Computed values

- Hf5Si4 in P41212: r²SCAN mean ε2 of the transitions between bands from 800 to 2500 nm 31.5, mean absorption of a small sphere in water from 700 to 1350 nm 5.8 μm² per μm³, mean absorption of a small sphere in water from 400 to 700 nm 13.2 μm² per μm³
- Pt$_2$MnSi in Pmmm: r²SCAN mean ε2 of the transitions between bands from 800 to 2500 nm 39.3, mean absorption of a small sphere in water from 700 to 1350 nm 4.1 μm² per μm³, mean absorption of a small sphere in water from 400 to 700 nm 15.4 μm² per μm³
- La$_3$Ga$_3$Al in C2/m: r2SCAN+rVV10 mean ε2 of the transitions between bands from 800 to 2500 nm 33.7, mean absorption of a small sphere in water from 700 to 1350 nm 4.9 μm² per μm³, mean absorption of a small sphere in water from 400 to 700 nm 14.4 μm² per μm³
- V$_2$AlC MAX phase: r²SCAN mean ε2 of the transitions between bands from 800 to 2500 nm 23.4, mean absorption of a small sphere in water from 700 to 1350 nm 6.5 μm² per μm³, mean absorption of a small sphere in water from 400 to 700 nm 11.1 μm² per μm³
- KCuMnSe$_3$ in P2$_1$/m: r²SCAN mean ε2 of the transitions between bands from 800 to 2500 nm 9.7, mean absorption of a small sphere in water from 700 to 1350 nm 8.9 μm² per μm³, mean absorption of a small sphere in water from 400 to 700 nm 15.8 μm² per μm³
- Co7Pt3 in C2/m: r²SCAN mean ε2 of the transitions between bands from 800 to 2500 nm 51.2, mean absorption of a small sphere in water from 700 to 1350 nm 3.5 μm² per μm³, mean absorption of a small sphere in water from 400 to 700 nm 12.9 μm² per μm³
- HfSb in Cmcm: r²SCAN mean ε2 of the transitions between bands from 800 to 2500 nm 24.4, mean absorption of a small sphere in water from 700 to 1350 nm 4.2 μm² per μm³, mean absorption of a small sphere in water from 400 to 700 nm 11.8 μm² per μm³
- Y2In in P63/mmc: r²SCAN mean ε2 of the transitions between bands from 800 to 2500 nm 23.7, mean absorption of a small sphere in water from 700 to 1350 nm 5.65 μm² per μm³, mean absorption of a small sphere in water from 400 to 700 nm 18.4 μm² per μm³